| formula | space group | system | method | remark | ionization potential (IP) [eV] |
|---|---|---|---|---|---|
| monoclinic yttrium niobate (YNbO4) | P2/c, no. 13 | (001) slab, 7.9 Å thick film | HSE06@PBE | - | 8.39 |
| hexagonal ordered In0.5Ga0.5Te | P63mc, no. 186 | isolated sheet, 2-layer | optB86b-vdW | doubtful | 5.07 |
| tetragonal zirconium oxide (100) surface | - | 7.2 Å thick film | HSE06@PBE | - | 7.05 |
| rhombohedral Li2TaSbO6 (11-20) surface | R-3, no. 148 | 10.4 Å thick film | PW91 | - | 7.09 |
| aluminium oxide (Al2O3) | - | slab model of the (0001) surface, approx. thickness 13 Å, In instead of the outermost Al | DFT-r2SCAN | - | 4.56 |
| orthorhombic Cs3HF2 (001) surface | Immm, no. 71 | 19.2 Å thick film | HSE06@PBE | - | 3.65 |
| KO4Cl | Pnma | (001) surface, 3.6 Å film | DFT-PBE | - | 7.08 |
| zinc dibromide (ZnBr2) | - | isolated sheet | DFT-PBEsol | - | 6.96 |